Calculations on the Cd–Mg complex (Cd_Ga–Mg_Ga) in zincblende gallium monophosphide (F-43m) (charge -1, spin 1/2, about Cs symmetry, nucleus: P with 3 Ga at 2.33 to 2.35 Å and 1 Cd at 2.52 Å, 3.92 Å from the atom with the most spin) with PBEsol on HSE06 geometries (remark: the isotropic part lacks core polarization; in a test radical the isotropic part was over 25% off the all-electron value) yield a ³¹P isotropic hyperfine interaction a_iso of 51.9 MHz and a ³¹P anisotropic hyperfine coupling constant b (A∥ = a + 2b) of 42.0 MHz.